Calculated properties

| Compound | Space group | Case | Functional | Remark | Result | experiment |
|---|---|---|---|---|---|---|
| ScPt<sub>2</sub>Zn<sub>3</sub> | P6/mmm, #191 | - | HSE12s | - | density of states within about 0.4 eV of the Fermi level 0.418 states/eV per atom | - |
| Pd<sub>3</sub>Se<sub>8</sub> | R-3, #148 | substitutional Fe impurity at the Pd site, 1 in 9 | DFT-PBEsol | doubtful: the cells may differ in a second way, such as a distortion that only some of them made, so their differences needn't come from the stated change | density of states within about 0.4 eV of the Fermi level 0.556 states/eV per atom | - |
| Mo | Im-3m | - | DFT (LDA) | - | bulk modulus 290 GPa | bulk modulus 261.2 GPa |
| ScZn2 | P6/mmm | neutral Sc vacancy, 36-atom cell | DFT (LDA) | - | density of states within about 0.4 eV of the Fermi level 0.662 states/eV per atom | - |
| CoPdP | P4/nmm, #129 | substitutional Rh impurity at the Co site, 1 in 8 | MACE-MPA-0 (machine-learned potential) | - | substitution energy 0.13 eV | - |
| Ag2CuAl2 | R3m | - | SevenNet-l3i5 (machine-learned potential) | - | shear modulus (Hill average) 26.47 GPa; Young's modulus (Hill average) 72.53 GPa; elastic constant C11 126.8 GPa; elastic constant C12 78.56 GPa; elastic constant C13 68.27 GPa; elastic constant C33 153.8 GPa | - |
| TaRh<sub>2</sub> | Cmmm, #65 | (010)-oriented surface, 6.0 Å film | hybrid DFT (HSE06) | doubtful: it includes the strain energy of another functional's geometry | surface energy 2.88 J/m² | - |
| Cs2MnCl4 | C2/m | neutral O interstitial, 28-atom cell | DFT-PBEsol | - | largest shift of a host atom 0.757 Å | - |
| CuAsF5 | C2/c | sheet, 1 layer | rVV10 | not the ground state | formation energy -1.86 eV per atom | - |
| Ba<sub>2</sub>NiGe | R3m, #160 | neutral Ge vacancy, 28-atom cell, from the pure elements | PET-OMat-S (machine-learned potential) | - | formation energy 1.71 eV | - |
| PbSn<sub>2</sub>S<sub>2</sub>Se | P2<sub>1</sub>, #4 | - | evGW0@PBEsol | - | calculated widest gap near the Fermi level 0.453 eV; calculated gap between filled and empty levels 0.453 eV | - |
| RuCoCuAl | F-43m, #216 | (110)-oriented surface, 4.1 Å film | DFT (r2SCAN) | doubtful: it includes the strain energy of another functional's geometry | surface energy 1.80 J/m² | - |